DFT results

Within ωB97M-V//r2SCAN+rVV10, gaseous GaF2Cl (remark: only r2SCAN+rVV10 has a lab check's verdict) is found to have a ΔE for 2 monomers → dimer, per dimer of -1.74 eV.
gaseous AlF2(C2H5) was studied in RPBE//r2SCAN+rVV10 (remark: only r2SCAN+rVV10 has a lab check's verdict), where its ΔE for 2 monomers → dimer, per dimer equals -1.44 eV.
gaseous InI3 was studied in r2SCAN+rVV10, where its ΔE for 2 monomers → dimer, per dimer equals -1.11 eV.